First-principles data

We ran SevenNet-0 (machine-learned potential) on an iodine dopant on a tellurium site (ITe) (3-fold site) in Chevrel-phase Mo3Te4 (1 in 16) and found that its substitution energy E_sub is -0.23 eV.
We ran MS1 on Se substituting for Br in Rb2PdI2Br4 [I4/mmm] (1 in 16) (remark: doubtful: it includes the strain energy of another functional's geometry) and found that its substitution energy E_sub is 1.24 eV.
We ran AM05 on an iodine dopant on a bromine site (IBr) in Rb2SeBr4 [I4/mmm] (1 in 16) (remark: doubtful: it includes the strain energy of another functional's geometry) and found that its substitution energy E_sub is 0.36 eV.
When a bromine dopant on a tellurium site (BrTe) in 1T-silicon ditelluride (1 in 18) is calculated with r2SCAN+D3(BJ), the substitution energy E_sub is -1.15 eV.
We ran r2SCAN on a barium dopant on a strontium site (BaSr) in cubic perovskite STO (1 in 8) and found that its substitution energy E_sub is 0.29 eV.
When a scandium dopant on a hafnium site (ScHf) in HfCu2P2 [P-3m1] (1 in 6) is calculated with PET-OMat-S (machine-learned potential), the substitution energy E_sub is -0.53 eV.
When Mo substituting for Nb in Nb8Fe2PdSb4 [C2] (1 in 16) is calculated with optB88-vdW (remark: doubtful: it includes the strain energy of another functional's geometry), the substitution energy E_sub is 0.61 eV.
When an iron dopant on a tantalum site (FeTa) in cubic double perovskite strontium aluminum tantalate (1 in 4) is calculated with r2SCAN, the substitution energy E_sub is 7.62 eV.
We ran PET-OMat-S (machine-learned potential) on a silver dopant on a ruthenium site (AgRu) in CuRu2Nb [P4/mmm] (1 in 16) and found that its substitution energy E_sub is 0.52 eV.
When a silicon dopant on a germanium site (SiGe) in hafnium germanate [P-42_1m] (1 in 4) is calculated with rev-vdW-DF2 (remark: doubtful: it includes the strain energy of another functional's geometry), the substitution energy E_sub is -2.82 eV.
When a tin dopant on an indium site (SnIn) (site 2 of 4) in In4N3P [P3m1] (1 in 16) is calculated with MACE-MPA-0 (machine-learned potential), the substitution energy E_sub is 0.48 eV.
When a ruthenium dopant on a vanadium site (Ru_{V}) (site 2 of 3) in V3BaO8 [P2_1/m] (1 in 12) is calculated with PBEsol, the substitution energy E_sub is 5.89 eV.